r2SCAN run on amorphous InGaZnO₄ with a low mass density of 5.24 g cm⁻³, Ga atom (neighbours O at 1.80, 1.86 and 1.88 Å; H at 1.65 Å; nearest metal Zn at 2.99 Å; 1.65 Å from the defect) at an O vacancy holding one H (charge +1; as H on metal; the missing O was bonded to 2 Ga and 1 Zn; nearest metals Ga at 1.7 Å, Ga at 1.8 Å, Zn at 3.4 Å, Ga at 3.9 Å and In at 3.9 Å) (remark: such values missed their lab check; a learned potential made the glass) finished: ⁷¹Ga quadrupolar coupling constant C_Q = 13.9 MHz, asymmetry parameter η of the electric field gradient tensor = 0.72
transition-state theory on PBEsol run on Ru_1 on W(211) (remark: the same calculation in r2SCAN+rVV10 missed its lab check on barriers; the prefactor is assumed, and may be tenfold off) finished: exchange frequency per pathway with a surface atom at 25 °C = 7.7e-20 s⁻¹, exchange frequency per pathway with a surface atom at 100 °C = 1.7e-13 s⁻¹, exchange frequency per pathway with a surface atom at 250 °C = 2.8e-06 s⁻¹, exchange frequency per pathway with a surface atom at 400 °C = 0.029 s⁻¹
r2SCAN+rVV10 on r2SCAN geometries run on an extra Zn atom in organosilicate glass (SiCOH) with one methyl group to three Si, charge 0, mean over cells' lowest sites (remark: not checked against measurements; the glass is a bond-switching model) finished: formation energy in the Zn-rich limit (bulk Zn reference) = 1.41 eV, incorporation energy relative to an isolated Zn atom = -0.27 eV
binary-encounter-Bethe (BEB) theory on Hartree-Fock orbitals with an ωB97M-V threshold run on gaseous RuH2(PF3)3, name: dihydridotris(trifluorophosphine)ruthenium (remark: not checked against measurements; Hartree-Fock's electronic state may differ from DFT's) finished: 70 eV total electron ionisation (EI) cross-section = 18.7 Å², 100 eV total electron ionisation (EI) cross-section = 19.9 Å², 200 eV total electron ionisation (EI) cross-section = 18.0 Å², 500 eV total electron ionisation (EI) cross-section = 11.7 Å², 1000 eV total electron ionisation (EI) cross-section = 7.44 Å²